Simulation summary

[binary-encounter-Bethe (BEB) theory on G0W0 levels//ωB97X-D3(BJ)] gaseous B(vinyl)2, name: divinylboron (remark: this method missed its lab check): peak total electron-impact ionization cross section = 13.1 Å²
[binary-encounter-Bethe (BEB) theory on Hartree-Fock orbitals with an ωB97M-V threshold] gaseous AlMe(NCO), name: (isocyanato)(methyl)aluminium (remark: this method missed its lab check): peak total electron-impact ionization cross section = 10.0 Å²
[binary-encounter-Bethe (BEB) theory on G0W0 levels//ωB97X-D3(BJ)] gaseous AlCl2(NH2), name: amidodichloroaluminium (remark: this method missed its lab check): peak total electron-impact ionization cross section = 12.0 Å²
[binary-encounter-Bethe (BEB) theory on Hartree-Fock orbitals with an ωB97M-V threshold] gaseous BF3, name: boron trifluoride (remark: this method missed its lab check; its ionization threshold is unsure): peak total electron-impact ionization cross section = 4.17 Å²